HSE06 on r2SCAN geometries predicts that Ir_Si at the 60° perfect dislocation in silicon (Si) [Fd3̄m] (Burgers vector 1/2⟨110⟩, line along ⟨110⟩, glide plane (111), core structure: glide set, with a 5/7 ring and its core atoms paired along the line, one defect per 15.4 Å of line) (remark: the same calculation in r2SCAN missed its lab check) has a dislocation binding energy for a Fermi level 0.23 eV above the valence band maximum, positive if attractive of 0.69 eV and a dislocation binding energy for a Fermi level 0.73 eV above the valence band maximum, positive if attractive of 1.35 eV.